Calculated properties

| Compound | Space group | Case | Theory | Remark | Result |
|---|---|---|---|---|---|
| rutile tin dioxide | P42/mnm, tetragonal | substitutional Fe on the Sn site, charge -1, spin 5/2, about D2h symmetry, nucleus: O with 2 Sn at 2.03 to 2.04 Å and 1 Fe at 2.04 Å, 2.04 Å from the atom with the most spin, mean of 4 alike | DD-PBE0 on HSE06 geometries | - | isotropic hyperfine interaction with the oxygen-17 nucleus -12.0 MHz; ¹⁷O dipolar hyperfine coupling T (A∥ = a_iso + 2T) -2.37 MHz; e²qQ/h for ¹⁷O 5.79 MHz; N↑ − N↓ in the atom's Voronoi cell 0.100 electrons |
| alpha-quartz SiO2 | P3221 | Al on Si's site next to F on O's site, charge -1, spin 1/2, about C1 symmetry, nucleus: O with 1 Si at 1.58 Å and 1 Al at 1.73 Å, 3.31 Å from the atom with the most spin | HSE06 | this charge is never the stable one | isotropic hyperfine interaction with the oxygen-17 nucleus -42.7 MHz; ¹⁷O dipolar hyperfine coupling T (A∥ = a_iso + 2T) -2.81 MHz; e²qQ/h for ¹⁷O -4.09 MHz; η_EFG 0.14; N↑ − N↓ in the atom's Voronoi cell 0.040 electrons; local s-channel spin population (PAW-sphere projection) 0.005 electrons |
| alpha-Al2O3 | R-3c | As on Al's site, charge +1, spin 1/2, about C3 symmetry, nucleus: O with 4 Al at 1.86 to 1.98 Å, 4.17 Å from the atom with the most spin, mean of 3 alike | HSE06 | this charge is never the stable one | isotropic hyperfine interaction with the oxygen-17 nucleus -4.44 MHz; ¹⁷O dipolar hyperfine coupling T (A∥ = a_iso + 2T) -1.08 MHz; e²qQ/h for ¹⁷O 2.25 MHz; η_EFG 0.62; N↑ − N↓ in the atom's Voronoi cell 0.006 electrons; local s-channel spin population (PAW-sphere projection) 0.001 electrons |
| monoclinic hafnia | P21/c, monoclinic | substitutional Cu on the Hf site, charge +1, spin 1, about C1 symmetry, nucleus: O with 1 Cu at 1.80 Å and 2 Hf at 2.08 to 2.20 Å, 2.62 Å from the atom with the most spin | DD-PBE0 on HSE06 geometries | a lower, rearranged state exists; the ground state is unsure | isotropic hyperfine interaction with the oxygen-17 nucleus -1.69 MHz; ¹⁷O dipolar hyperfine coupling T (A∥ = a_iso + 2T) -4.11 MHz; e²qQ/h for ¹⁷O -8.00 MHz; N↑ − N↓ in the atom's Voronoi cell 0.040 electrons |
| HZO (HfZrO4) | Pc, monoclinic | substitutional Ti on the Hf site, polar orthorhombic phase, Hf and Zr in alternate (001) planes, charge +2, spin 1, about C1 symmetry, nucleus: O with 2 Zr at 2.02 to 2.26 Å and 1 Hf at 2.12 Å, 2.68 Å from the atom with the most spin | r²SCAN on HSE06 geometries | a lower, rearranged state exists; in a test radical the isotropic part was over 25% off the all-electron value | isotropic hyperfine interaction with the oxygen-17 nucleus -5.99 MHz; ¹⁷O dipolar hyperfine coupling T (A∥ = a_iso + 2T) -5.47 MHz |
| monoclinic zirconium dioxide | P21/c, monoclinic | substitutional Cl on the O site, charge +2, spin 1/2, on the O site with 3 Zr at a mean 2.09 Å, about C1 symmetry, nucleus: O with 3 Zr at 2.05 to 2.18 Å, 2.62 Å from the atom with the most spin | r²SCAN on HSE06 geometries | this charge is never the stable one; in a test radical the isotropic part was over 25% off the all-electron value | isotropic hyperfine interaction with the oxygen-17 nucleus -15.3 MHz; ¹⁷O dipolar hyperfine coupling T (A∥ = a_iso + 2T) -12.9 MHz |
| IGZO (InGaZnO4) | P2/m, monoclinic | substitutional P on the O site, Ga and Zn ordered in rows, charge +2, spin 1/2, on the O site with 2 Ga and 2 Zn at a mean 2.03 Å, about C1 symmetry, nucleus: O with 1 P at 1.61 Å and 1 In at 2.20 Å, 1.61 Å from the atom with the most spin | HSE06 | this charge is never the stable one | isotropic hyperfine interaction with the oxygen-17 nucleus -22.4 MHz; ¹⁷O dipolar hyperfine coupling T (A∥ = a_iso + 2T) -19.4 MHz; N↑ − N↓ in the atom's Voronoi cell 0.110 electrons; local s-channel spin population (PAW-sphere projection) 0.003 electrons; p-projected spin magnetization within the atom's PAW sphere 0.092 electrons |
| monoclinic gallium(III) oxide | - | substitutional Cu on the Ga site, charge 0, spin 1, on the Ga site with 6 O at a mean 2.00 Å, about Cs symmetry, nucleus: O with 3 Ga at 1.87 to 2.07 Å and 1 Cu at 2.05 Å, 2.05 Å from the atom with the most spin, mean of 2 alike | DD-PBE0 on HSE06 geometries | - | isotropic hyperfine interaction with the oxygen-17 nucleus -24.5 MHz; ¹⁷O dipolar hyperfine coupling T (A∥ = a_iso + 2T) -11.0 MHz; e²qQ/h for ¹⁷O -2.37 MHz; N↑ − N↓ in the atom's Voronoi cell 0.119 electrons |
| zincite (zinc oxide) | - | Zn vacancy, charge 0, spin 1, about Cs symmetry, nucleus: O with 4 Zn at 1.96 to 1.98 Å, 3.02 Å from the atom with the most spin, mean of 2 alike | HSE06 | - | isotropic hyperfine interaction with the oxygen-17 nucleus -1.78 MHz; ¹⁷O dipolar hyperfine coupling T (A∥ = a_iso + 2T) -2.66 MHz; e²qQ/h for ¹⁷O -0.50 MHz; η_EFG 0.32; N↑ − N↓ in the atom's Voronoi cell 0.028 electrons; local s-channel spin population (PAW-sphere projection) 0.001 electrons |
| 4H-silicon carbide | - | complex of substitutional P on the Si site and substitutional O on the C site, 4H polytype, charge +2, spin 1/2, on the hexagonal site of C and the quasi-cubic site of Si, about Cs symmetry, nucleus: O with 3 Si at 1.84 Å, part of the defect, 2.62 Å from the atom with the most spin | DD-PBE0 on HSE06 geometries | - | isotropic hyperfine interaction with the oxygen-17 nucleus -92.7 MHz; ¹⁷O dipolar hyperfine coupling T (A∥ = a_iso + 2T) -9.69 MHz; e²qQ/h for ¹⁷O 6.09 MHz; N↑ − N↓ in the atom's Voronoi cell 0.085 electrons |
| hexagonal lanthana | - | complex of the O self-interstitial and an interstitial H atom, charge 0, spin 1/2, about Cs symmetry, nucleus: O with 1 H at 1.47 Å and 4 La at 2.30 to 3.02 Å, part of the defect, 2.02 Å from the atom with the most spin | r²SCAN on HSE06 geometries | this charge is never the stable one; in a test radical the isotropic part was over 25% off the all-electron value | isotropic hyperfine interaction with the oxygen-17 nucleus -121 MHz; ¹⁷O dipolar hyperfine coupling T (A∥ = a_iso + 2T) -69.8 MHz |
| anatase titanium dioxide | - | Ti vacancy, charge -1, spin 1/2, about Cs symmetry, nucleus: O with 2 Ti at 1.79 to 1.82 Å, 2.62 Å from the atom with the most spin, mean of 2 alike | r²SCAN on HSE06 geometries | this charge is never the stable one; the state is in doubt; in a test radical the isotropic part was over 25% off the all-electron value | isotropic hyperfine interaction with the oxygen-17 nucleus -6.61 MHz; ¹⁷O dipolar hyperfine coupling T (A∥ = a_iso + 2T) -1.88 MHz |